When a (010)-oriented HfSnO4 surface (Pmmm) is calculated with r²SCAN (remark: may be polar), the E_surf is 1.38 J/m².
When K2I4O11 (C2/c) is calculated with HSE, the ΔEf is -0.53 eV/atom.
We ran HSE on GaHf2SbO8 (Immm) (temperature: 300) and found that its κph at 300 K along the most thermally conductive direction, from the BTE at the HSE06 level is 19.59 W m-1 K-1, its HSE06-BTE average κ_lat at 300 K with no isotope scattering is 17.49 W m-1 K-1, its fractional four-phonon scattering rate Γ4/Γ_tot of heat-carrying phonons at 300 K from the HSE06 Boltzmann transport equation (BTE) is 4.6 %, its phonon MFP at 50% of cumulative κL at 300 K from the HSE06 Boltzmann transport equation is 56.2 nm, its κ_lat (a axis, 300 K, HSE06 BTE) is 17.54 W m-1 K-1 and its κL along b at 300 K (BTE, HSE06) is 15.00 W m-1 K-1.
When a (10-10)-oriented ZnIn22SnO32 surface (R3m) is calculated with r2SCAN+rVV10 (remark: perhaps lowered by a distortion), the E_surf is 0.85 J/m².